- SnPb6Si (Amm2): LDA (remark: doubtful: it includes the strain energy of another functional's geometry) formation energy 0.14 eV per atom
- tetragonal Ga2 Ti1 Zn1 (P4/mmm): WC formation energy -0.46 eV per atom
- monoclinic As3 Nb4 Sb3 Ta2 (Cm): SOGGA (remark: doubtful: it includes the strain energy of another functional's geometry) formation energy -0.41 eV per atom
- orthorhombic K2 Li1 P1 (Cmcm): r²SCAN (remark: without LO-TO splitting) highest zone-center phonon 534 cm⁻¹
- Cd7S5SeTe (R3m): MACE-MPA-0 (machine-learned potential) formation energy -0.46 eV per atom
- TaV2C2 (R-3m), -0.8% biaxial strain in the (11-20) plane: BEEF-vdW calculated band gap 0.00 eV
- tetragonal Co1 Cu3 (P4/nmm): SevenNet-0 (machine-learned potential) shear modulus (Hill average) 37.08 GPa, Young's modulus (Hill average) 102.9 GPa, elastic constant C11 225.0 GPa, elastic constant C12 107.8 GPa, elastic constant C13 135.1 GPa, elastic constant C33 171.3 GPa
- rhombohedral Co1 Cu2 Ga1 Sc4 (R3̄m): PBEsol calculated band gap 0.00 eV
- monoclinic Se4 Ti1 Zr1 (P2/m), uniaxial strain ε = -2% along [010]: vdW-DF3-opt2 density of states within about 0.2 eV of the Fermi level 0.226 states/eV per atom, energy relative to the unstrained cell 3.116 meV/atom, uniaxial stress, positive in tension -2.092 GPa
- HfMo2VO8 (C222): PET-OMat-S (machine-learned potential) (remark: not the ground state) volume 13.1 Å³ per atom
- tetragonal Ni1 Ta4 (I4/m), lattice fixed to that of Ta₄Pd: LDA calculated band gap 0.00 eV
- rhombohedral Bi3 K1 Mg4 (R3̄m): TASK hole mass (harmonic mean over directions) 0.286 m_e